formula  symmetry  functional  net moment [μB/atom]
monoclinic MnCu5Au6  P2/m  r2SCAN  0.00
monoclinic Rb2LiNpCl6  C2/m  r2SCAN+U  0.40
tetragonal MnInTaO6  P42nm  r2SCAN+U  0.00
tetragonal Zr4FeZn3  P4/mmm  r2SCAN  0.00